{"compound": "OsCl4F2", "space_group": "P-1", "method": "r2SCAN+rVV10", "resistivity–mean free path product along the worst axis [×10⁻¹⁶ Ω m²]": 133, "current spin polarisation P [%]": 100}